Formula & Case & Theory & Remark & Result \\
\hline
the gas-phase reaction Hf(N(CH3)2)3Cp + cyclo[NHSiH2NHSiH2] → Hf(cyclo[NSiH2NHSiH2])(N(CH3)2)2Cp + HN(CH3)2 & second reactant: a molecular model of a silazane ring of two Si; surface modeled: silicon nitride & transition-state theory with Eckart tunneling on ωB97M-V//ωB97X-D3(BJ) & not checked against measurements; a structure keeps a stray imaginary mode & log10 of the reaction efficiency k/k$_{coll}$ at 100 °C in the high-pressure limit -8.6; log10 of the reaction efficiency k/k$_{coll}$ at 200 °C in the high-pressure limit -8.3; log10 of the reaction efficiency k/k$_{coll}$ at 300 °C in the high-pressure limit -8.1; log10 of the reaction efficiency k/k$_{coll}$ at 400 °C in the high-pressure limit -7.9 \\
gas-phase reaction MoOCl4 + SiF(OH)(OSiH3)2 → MoO(OSiF(OSiH3)2)Cl3 + HCl & second reactant: a molecular model of a silanol beside a fluoride; surface modeled: silica & transition-state theory with Eckart tunneling on ωB97M-V//ωB97X-D3(BJ) & not checked against measurements & log10 of the reaction efficiency k/k$_{coll}$ at 100 °C in the high-pressure limit -8.8; log10 of the reaction efficiency k/k$_{coll}$ at 200 °C in the high-pressure limit -8.6; log10 of the reaction efficiency k/k$_{coll}$ at 300 °C in the high-pressure limit -8.4; log10 of the reaction efficiency k/k$_{coll}$ at 400 °C in the high-pressure limit -8.2 \\
gas-phase reaction Hf(CH3O)3Cp + Si(OH)2(OSiH3)2 → Hf(OSi(OH)(OSiH3)2)(CH3O)3 + CpH & second reactant: a molecular model of a geminal silanol; surface modeled: silica & transition-state theory with Eckart tunneling on ωB97M-V//ωB97X-D3(BJ) & not checked against measurements & log10 of the reaction efficiency k/k$_{coll}$ at 100 °C in the high-pressure limit -11.4; log10 of the reaction efficiency k/k$_{coll}$ at 200 °C in the high-pressure limit -10.9; log10 of the reaction efficiency k/k$_{coll}$ at 300 °C in the high-pressure limit -10.6; log10 of the reaction efficiency k/k$_{coll}$ at 400 °C in the high-pressure limit -10.3 \\
amorphous Al$_{2}$O$_{3}$ with 7.2 OH per 100 Å² of surface & reaction [C2H5O]* + Mo(NtBu)2(NMe2)2 → NMe2* + [C2H5O]Mo(NtBu)2(NMe2) (Mo(NtBu)2(NMe2)2 = bis(tert-butylimido)bis(dimethylamido)molybdenum) at a full inhibitor layer of ethanol (bound by EtOH + OH* → C2H5O* + H2O; 5.4 per nm²), less one molecule per cell,, 1.11 nm² supercell, gas pressure 10 Pa & transition-state theory on ωB97M-V//r2SCAN+rVV10 & not checked against measurements; from a constrained structure, not a true saddle; one patch of a glass that a learned potential made; the constraint may raise the top; the slab has a lower form; with estimated vibrations & log10 of the fraction of impinging molecules that react at 250 °C -18.2 \\
the gas-phase oxidative addition Ir(hfac)(CO)2 + H2 → IrH2(hfac)(CO)2 & hfac: hexafluoroacetylacetonate & transition-state theory with Eckart tunneling on ωB97M-V//ωB97X-D3(BJ) & this method missed its lab check on rates; may be far slower at low pressure & log10 of the reaction efficiency k/k$_{coll}$ at 100 °C in the high-pressure limit -15.1; log10 of the reaction efficiency k/k$_{coll}$ at 200 °C in the high-pressure limit -12.5; log10 of the reaction efficiency k/k$_{coll}$ at 300 °C in the high-pressure limit -10.9; log10 of the reaction efficiency k/k$_{coll}$ at 400 °C in the high-pressure limit -9.7 \\
amorphous Si$_{3}$N$_{4}$, surface groups: 4.3 NH$_{2}$/nm² + 4.3 NH/nm² & reaction N-H* + MoCl5 → N-MoCl4* + HCl at a full inhibitor layer of 2,2,6,6-tetramethyl-3,5-heptanedione (enol) (bound by Hthd + NH2* → C11H19O2* + NH3; 1.7 per nm²), 1.16 nm² supercell, gas pressure 10 Pa & transition-state theory on r2SCAN+rVV10 & not checked against measurements; a higher saddle may lie on the way; from a constrained structure, not a true saddle; its edge-sharing tetrahedra may be unusually reactive; one patch of a glass that a learned potential made; the slab has a lower form; with estimated vibrations & log10 of the fraction of impinging molecules that react at 400 °C -13.6 \\
OH-covered wurtzite CoO(0001) (5.7 bridging OH/nm²) as a model for the native oxide on Co & reaction OH* + BuPO3H2 → O2P(OH)Bu* + H2O (BuPO3H2 = butylphosphonic acid), 1.40 nm² supercell, gas pressure 10 Pa & transition-state theory on HSE06-D3(BJ)//r2SCAN+rVV10 & r2SCAN+rVV10 missed its lab check on sticking probabilities; an upper limit; no saddle was found; with estimated vibrations & log10 of the fraction of impinging molecules that react at 250 °C 0.0 \\
a-WO$_{3}$ with 4.1 OH/nm² (W native oxide model) & reaction [C4H9O3P]H* + MoCl5 → [C4H9O3P]MoCl4* + HCl at a full inhibitor layer of butylphosphonic acid (bound by BuPO3H2 + OH* → PC4H10O3* + H2O; 1.4 per nm²), 1.46 nm² supercell, gas pressure 10 Pa & transition-state theory on r2SCAN+rVV10 & not checked against measurements; no saddle was found; one patch of a glass that a learned potential made; the products lie above the transition state; with estimated vibrations & log10 of the fraction of impinging molecules that react at 400 °C -4.7 \\
SiH$_{2}$Cl$_{2}$ + SiF$_{2}$ → SiHCl$_{2}$SiHF$_{2}$ (insertion, gas phase) & - & transition-state theory with Eckart tunneling on ωB97M-V//ωB97X-D3(BJ) & this method missed its lab check on rates; may be far slower at low pressure & log10 of the reaction efficiency k/k$_{coll}$ at 100 °C in the high-pressure limit -22.0; log10 of the reaction efficiency k/k$_{coll}$ at 200 °C in the high-pressure limit -18.5; log10 of the reaction efficiency k/k$_{coll}$ at 300 °C in the high-pressure limit -16.1; log10 of the reaction efficiency k/k$_{coll}$ at 400 °C in the high-pressure limit -14.4 \\
gas-phase silylation reaction HfF$_{4}$ + SiH$_{2}$Cl$_{2}$ → Hf(SiHCl$_{2}$)F$_{3}$ + HF & - & transition-state theory with Eckart tunneling on ωB97M-V//ωB97X-D3(BJ) & not checked against measurements & log10 of the reaction efficiency k/k$_{coll}$ at 100 °C in the high-pressure limit -32.5; log10 of the reaction efficiency k/k$_{coll}$ at 200 °C in the high-pressure limit -26.6; log10 of the reaction efficiency k/k$_{coll}$ at 300 °C in the high-pressure limit -22.7; log10 of the reaction efficiency k/k$_{coll}$ at 400 °C in the high-pressure limit -20.0 \\
Cu$_{2}$O(100) with 5.6 bridging OH/nm² (model of native copper oxide) & reaction [C4H9S]* + MoCl5 → Cl* + [C4H9S]MoCl4 at a full inhibitor layer of butanethiol (bound by BuSH + OH* → C4H9S* + H2O; 5.6 per nm²), 1.43 nm² supercell, gas pressure 10 Pa & transition-state theory on r2SCAN+rVV10 & not checked against measurements; a higher saddle may lie on the way; a surface atom is drawn up, over an unknown barrier; from a constrained structure, not a true saddle; includes a rearrangement of the surface; the top may be a constrained point on the way into the layer; with estimated vibrations & log10 of the fraction of impinging molecules that react at 400 °C -14.9 \\
the gas-phase oxidative addition Ru(CO)3 + H2O → RuH(OH)(CO)3 & - & transition-state theory with Eckart tunneling on ωB97M-V//ωB97X-D3(BJ) & this method missed its lab check on rates; overstated, as the saddle lies below the reactants; may be far slower at low pressure & log10 of the reaction efficiency k/k$_{coll}$ at 100 °C in the high-pressure limit -3.9; log10 of the reaction efficiency k/k$_{coll}$ at 200 °C in the high-pressure limit -4.0; log10 of the reaction efficiency k/k$_{coll}$ at 300 °C in the high-pressure limit -4.1; log10 of the reaction efficiency k/k$_{coll}$ at 400 °C in the high-pressure limit -4.1 \\
amorphous SiO2 with 4.1 OH per nm² & reaction O-H* + Mo(NtBu)2(NMe2)2 → O-Mo(NtBu)2(NMe2)* + HNMe2 (Mo(NtBu)2(NMe2)2 = bis(tert-butylimido)bis(dimethylamido)molybdenum), 1.45 nm² cell, gas at 10 Pa & transition-state theory on optB88-vdW//r2SCAN+rVV10 & r2SCAN+rVV10 missed its lab check on sticking probabilities; an upper limit; no saddle was found; one patch of a glass that a learned potential made; the slab has a lower form & log10 of the fraction of impinging molecules that react at 250 °C 0.0 \\
gas-phase abstraction Ir(acac)(cod) + OH → Ir(cyclo[CH2CH2CHCHCH2CHCHCH])(acac) + H2O & acac: acetylacetonate, cod: 1,5-cyclooctadiene & transition-state theory with Eckart tunneling on ωB97M-V//ωB97X-D3(BJ) & not checked against measurements; overstated, as the saddle lies below the reactants & log10 of the reaction efficiency k/k$_{coll}$ at 100 °C in the high-pressure limit -2.0; log10 of the reaction efficiency k/k$_{coll}$ at 200 °C in the high-pressure limit -2.4; log10 of the reaction efficiency k/k$_{coll}$ at 300 °C in the high-pressure limit -2.6; log10 of the reaction efficiency k/k$_{coll}$ at 400 °C in the high-pressure limit -2.8 \\
abstraction reaction Pt(CH$_{3}$)$_{2}$(CO)$_{2}$ + H → Pt(CH$_{2}$)(CH$_{3}$)(CO)$_{2}$ + H$_{2}$ in the gas phase & - & transition-state theory with Eckart tunneling on ωB97M-V//ωB97X-D3(BJ) & not checked against measurements & log10 of the reaction efficiency k/k$_{coll}$ at 100 °C in the high-pressure limit -6.1; log10 of the reaction efficiency k/k$_{coll}$ at 200 °C in the high-pressure limit -5.3; log10 of the reaction efficiency k/k$_{coll}$ at 300 °C in the high-pressure limit -4.8; log10 of the reaction efficiency k/k$_{coll}$ at 400 °C in the high-pressure limit -4.4 \\
clean Mo(110) & reaction MoCl5 → MoCl4* + Cl* at a full inhibitor layer of acetic acid (bound by AcOH → C2H3O* + O* + ½ H2; 3.9 per nm²), less one molecule per cell,, 1.54 nm² supercell, gas pressure 10 Pa & transition-state theory on rev-vdW-DF2//r2SCAN+rVV10 & not checked against measurements; an upper limit; the inhibitors move aside, over an unknown barrier; with estimated vibrations & log10 of the fraction of impinging molecules that react at 400 °C 0.0 \\
gas-phase SiH$_{2}$Cl$_{2}$ activation by Co(CO)$_{3}$ through oxidative addition to yield Co(SiH$_{2}$Cl)Cl(CO)$_{3}$ & - & transition-state theory with Eckart tunneling on ωB97M-V//ωB97X-D3(BJ) & this method missed its lab check on rates; may be far slower at low pressure & log10 of the reaction efficiency k/k$_{coll}$ at 100 °C in the high-pressure limit -6.3; log10 of the reaction efficiency k/k$_{coll}$ at 200 °C in the high-pressure limit -6.2; log10 of the reaction efficiency k/k$_{coll}$ at 300 °C in the high-pressure limit -6.0; log10 of the reaction efficiency k/k$_{coll}$ at 400 °C in the high-pressure limit -5.9 \\
clean TiN(100) & reaction Mo(PhEt)2 → C16H19Mo* + H* (by C-H scission, on the surface's metal atoms; Mo(PhEt)2 = bis(ethylbenzene)molybdenum) at a full inhibitor layer of aniline (bound by aniline → C6H6N* + ½ H2; 4.5 per nm²), less one molecule per cell,, 1.78 nm² supercell, gas pressure 10 Pa & transition-state theory on r2SCAN+rVV10 & not checked against measurements; a structure isn't fully relaxed; other bonds change too; with estimated vibrations & log10 of the fraction of impinging molecules that react at 250 °C -14.0 \\
bare Si$_{0.5}$Ge$_{0.5}$(100) slab whose surface dimers are buckled with p(2×2) periodicity & reaction PCl3 → PCl2* + Cl*, 1.22 nm² supercell, gas pressure 10 Pa & transition-state theory on HSE06-D3(BJ)//r2SCAN+rVV10 & r2SCAN+rVV10 missed its lab check on sticking probabilities; an upper limit; no saddle was found; one random arrangement of the alloy & log10 of the fraction of impinging molecules that react at 250 °C 0.0 \\
bare Ru(0001) & reaction [C5H9O2]* + HfCl4 → Cl* + [C5H9O2]HfCl3* at a full inhibitor layer of pivalic acid (bound by tBuCOOH → C5H9O2* + ½ H2; 3.8 per nm²), less one molecule per cell,, 1.57 nm² cell, gas at 10 Pa & transition-state theory on rev-vdW-DF2//r2SCAN+rVV10 & not checked against measurements; an upper limit; with estimated vibrations & log10 of the fraction of impinging molecules that react at 250 °C 0.0 \\
gas-phase reaction Hf(N(CH3)2)3Cp + SiH(NH2)3 → HfH(N(CH3)2)2Cp + Si(NH2)3(N(CH3)2) & second reactant: a molecular model of a hydride on nitride; surface modeled: silicon nitride & transition-state theory with Eckart tunneling on ωB97M-V//ωB97X-D3(BJ) & not checked against measurements & log10 of the reaction efficiency k/k$_{coll}$ at 100 °C in the high-pressure limit -11.9; log10 of the reaction efficiency k/k$_{coll}$ at 200 °C in the high-pressure limit -11.2; log10 of the reaction efficiency k/k$_{coll}$ at 300 °C in the high-pressure limit -10.8; log10 of the reaction efficiency k/k$_{coll}$ at 400 °C in the high-pressure limit -10.4 \\
clean W(110) & reaction MoCl5 → MoCl4* + Cl* at a full inhibitor layer of 2,2,6,6-tetramethyl-3,5-heptanedione (enol) (bound by Hthd → C11H19O2* + ½ H2; 1.3 per nm²), less one molecule per cell,, 1.48 nm² supercell, gas pressure 10 Pa & transition-state theory on optB88-vdW//r2SCAN+rVV10 & not checked against measurements; an unconfirmed saddle; with estimated vibrations & log10 of the fraction of impinging molecules that react at 400 °C 0.0 \\
the gas-phase protolysis ScCl3 + HCOOH → Sc(HCOO)Cl2 + HCl & - & transition-state theory with Eckart tunneling on ωB97M-V//ωB97X-D3(BJ) & this method missed its lab check on rates; in ωB97M-V at 300 °C it's limited by collisions, so only an upper bound; overstated, as the saddle lies below the reactants & log10 of the reaction efficiency k/k$_{coll}$ at 100 °C in the high-pressure limit 0.0; log10 of the reaction efficiency k/k$_{coll}$ at 200 °C in the high-pressure limit 0.0; log10 of the reaction efficiency k/k$_{coll}$ at 300 °C in the high-pressure limit 0.0; log10 of the reaction efficiency k/k$_{coll}$ at 400 °C in the high-pressure limit -0.2 \\
gas-phase reaction Si(CH3)3(N(CH3)2) + B(OH)(OSiH3)2 → Si(CH3)3(OB(OSiH3)2) + HN(CH3)2 & second reactant: a molecular model of boron's hydroxyl; surface modeled: silica & transition-state theory with Eckart tunneling on ωB97M-V//ωB97X-D3(BJ) & not checked against measurements; part of the path wasn't followed, so the barrier may be higher & log10 of the reaction efficiency k/k$_{coll}$ at 100 °C in the high-pressure limit -12.4; log10 of the reaction efficiency k/k$_{coll}$ at 200 °C in the high-pressure limit -11.3; log10 of the reaction efficiency k/k$_{coll}$ at 300 °C in the high-pressure limit -10.6; log10 of the reaction efficiency k/k$_{coll}$ at 400 °C in the high-pressure limit -10.0 \\